First-principles data

crystal, symmetry, case, method, remark, result
Fe₃Pd₁₃, "Amm2, No. 38", "neutral Pd vacancy (V_Pd) (site 5 of 7), 32-atom cell, Pd-rich growth conditions", DFT-HSE06, doubtful: it includes the strain energy of another functional's geometry, formation enthalpy 1.50 eV
ZrCu₃ (10-10) surface, "P6₃/mmc, No. 194", 9.7-Å-thick slab, DFT-HSE06, -, work function 3.68 eV